{"compound": "Zr6RhAl2", "space_group": "#189", "system": "Va_Al (q = 0), 27 atoms/cell", "method": "r²SCAN", "density of states within about 0.4 eV of the Fermi level [states/eV per atom]": 1.028}
{"compound": "In3Se2", "space_group": "#43", "system": "In_Se (q = 0), 30 atoms/cell", "method": "HSE", "density of states within about 0.4 eV of the Fermi level [states/eV per atom]": 0.227}
{"compound": "ZrNiCuAl", "space_group": "#187", "system": "Na_Zr (8-fold site), substitution level 1/8", "method": "r²SCAN", "density of states within about 0.4 eV of the Fermi level [states/eV per atom]": 0.519}
{"compound": "WMo2VSe8", "space_group": "#25", "method": "HSE", "density of states within about 0.4 eV of the Fermi level [states/eV per atom]": 0.231}